DFT results

Calculations on Sn₂SiGe₃Se₁₂ (P1) with HSE yield an energy of formation of -0.3 eV/atom.

With HSE, we obtain for Fr2ThI6 (P-3m1) an energy of formation of -1.7 eV/atom.

Calculations on NaAsS₂ (C2/c) with GGA-PBEsol yield an energy of formation of -0.6 eV/atom.

Calculations on HfZr3Pd4Ge4 (Cm) with HSE (remark: doubtful: it includes the strain energy of another functional's geometry) yield an energy of formation of -1.0 eV/atom.